V2FeSi [#225]; GGA-PBE (remark: not the ground state); net magnetic moment μ 0.35 μB per atom
antiperovskite Mn3GaC; GGA-PBEsol; net magnetic moment μ 0.80 μB per atom; vs experiment: saturation moment per atom = 0.852 μB (cubic perovskite, ferromagnetic cubic phase)